Task: estimate the r2SCAN result for cubic HoTl [Pm-3m].
Answer: elastic stiffness C11 73.2 GPa, elastic stiffness C12 57.4 GPa and elastic stiffness C44 35.2 GPa

Q: What does r2SCAN+rVV10 give for Hf3SbS8 [R-3m]?
A: The elastic stiffness C11 is 140 GPa, the elastic stiffness C12 is 31.7 GPa, the elastic stiffness C13 is 10.1 GPa, the elastic stiffness C33 is 32.2 GPa, the elastic stiffness C44 is 6.2 GPa and the elastic stiffness C14 is 1.8 GPa.

Q: What does r2SCAN give for orthorhombic BaCuMgSe₃ [Cmcm]?
A: The elastic stiffness C11 is 90.5 GPa, the elastic stiffness C12 is 42.3 GPa, the elastic stiffness C13 is 21.6 GPa, the elastic stiffness C22 is 53.6 GPa, the elastic stiffness C23 is 35.2 GPa and the elastic stiffness C33 is 77.7 GPa.

Q: What does r2SCAN give for Sc3Ni2Zn3 [P-62m]?
A: The elastic stiffness C11 is 142 GPa, the elastic stiffness C12 is 71.9 GPa, the elastic stiffness C13 is 77.6 GPa, the elastic stiffness C33 is 119 GPa and the elastic stiffness C44 is 35.4 GPa.

Q: What does r2SCAN give for Pd5CuAs [P4/mmm]?
A: The elastic stiffness C11 is 223 GPa, the elastic stiffness C12 is 132 GPa, the elastic stiffness C13 is 142 GPa, the elastic stiffness C33 is 213 GPa, the elastic stiffness C44 is 65.3 GPa and the elastic stiffness C66 is 65.5 GPa.

Task: estimate the r2SCAN result for tetragonal La₂NiRh₄As₃ [P-4m2].
Answer: elastic stiffness C11 206 GPa, elastic stiffness C12 93.6 GPa, elastic stiffness C13 126 GPa, elastic stiffness C33 222 GPa, elastic stiffness C44 64.2 GPa and elastic stiffness C66 37.2 GPa

Q: What does r2SCAN give for rhombohedral Mn₄Rh₃Pt [R-3m]?
A: The elastic stiffness C11 is 306 GPa, the elastic stiffness C12 is 121 GPa, the elastic stiffness C13 is 99.7 GPa, the elastic stiffness C33 is 326 GPa, the elastic stiffness C44 is 72.9 GPa and the elastic stiffness C14 is -32.2 GPa.

Q: What does r2SCAN+rVV10 give for NiV2S6 [C2/m]?
A: The elastic stiffness C44 is 29.0 GPa, the elastic stiffness C55 is 17.1 GPa, the elastic stiffness C66 is 12.2 GPa, the elastic stiffness C15 is 4.1 GPa, the elastic stiffness C25 is 2.8 GPa and the elastic stiffness C35 is 18.9 GPa.

Task: estimate the r2SCAN result for monoclinic MnCu₂Zn₆ [C2/m].
Answer: elastic stiffness C44 49.6 GPa, elastic stiffness C55 58.4 GPa, elastic stiffness C66 60.3 GPa, elastic stiffness C15 -3.2 GPa, elastic stiffness C25 5.3 GPa and elastic stiffness C35 -2.0 GPa

Q: What does r2SCAN+U give for monoclinic Cu₂Mn₃O₈ [C2/m]?
A: The elastic stiffness C11 is 210 GPa, the elastic stiffness C12 is 82.9 GPa, the elastic stiffness C13 is 111 GPa, the elastic stiffness C22 is 373 GPa, the elastic stiffness C23 is 105 GPa and the elastic stiffness C33 is 295 GPa.

Task: estimate the r2SCAN result for tetragonal Mg₂Pd₄Pt₂P [I4/mmm] (remark: elastically unstable).
Answer: elastic stiffness C11 163 GPa, elastic stiffness C12 165 GPa, elastic stiffness C13 128 GPa, elastic stiffness C33 222 GPa, elastic stiffness C44 -13.6 GPa and elastic stiffness C66 42.9 GPa

Task: estimate the r2SCAN result for hexagonal Cr₂P [P-62m].
Answer: elastic stiffness C11 241 GPa, elastic stiffness C12 67.7 GPa, elastic stiffness C13 47.3 GPa, elastic stiffness C33 181 GPa and elastic stiffness C44 71.3 GPa